* Mg5ZnIn2 in C2/m, neutral vacant Zn site, supercell size: 32 atoms, reference: pure elements: PET-OMat-S (machine-learned potential) energy of formation 0.93 eV
* TaW2SnS8, neutral vacant S site (next to 2 Sn and 1 W) in a sheet, supercell size: 36 atoms, reference: pure elements: PBEsol energy of formation 0.74 eV
* Ti6InBi in Amm2, neutral vacant Ti site (site 3 of 4), supercell size: 32 atoms, reference: pure elements: PET-OMAD-S (machine-learned potential) energy of formation 1.54 eV
* YSc3Ni4 in R-3m, neutral Sc antisite on the Ni site (11-fold site), supercell size: 32 atoms, reference: pure elements: r²SCAN energy of formation 2.01 eV
* In5GaS8 in I-4, neutral Ga self-interstitial, supercell size: 28 atoms, reference: pure elements: HSE06 (remark: doubtful: it includes the strain energy of another functional's geometry) energy of formation 0.55 eV
* SrNi2Sb2 in P4/nmm, neutral vacant Ni site (5-fold site), supercell size: 30 atoms, reference: pure elements: PBEsol energy of formation 0.54 eV
* Sr2OTe in P4/nmm, neutral vacant Sr site (10-fold site), supercell size: 32 atoms, reference: pure elements: PBEsol energy of formation 5.76 eV
* NaAgC2 in P4/mmm, neutral Ag self-interstitial, supercell size: 32 atoms, reference: pure elements: LDA (remark: doubtful: it includes the strain energy of another functional's geometry) energy of formation 1.02 eV
* CrAu3 in I4/mmm, neutral Cr antisite on the Au site (site 2 of 3), Cr-rich environment, 32 atoms per supercell: PBEsol energy of formation 0.95 eV
* In2Ga3AsSb4 in Cm, neutral Sb-on-Ga antisite (site 2 of 3), 30-atom cell, from the pure elements: LDA (remark: doubtful: it includes the strain energy of another functional's geometry) energy of formation 1.41 eV
* HfZr2TiN4 in C2/m, neutral Ti vacancy, 32-atom cell, from the pure elements: PET-OMAD-S (machine-learned potential) energy of formation 3.18 eV
* SrHfO3 in R-3c, neutral Sr antisite on the Hf site, supercell size: 40 atoms, reference: pure elements: HSE06 (remark: doubtful: it includes the strain energy of another functional's geometry) energy of formation 10.94 eV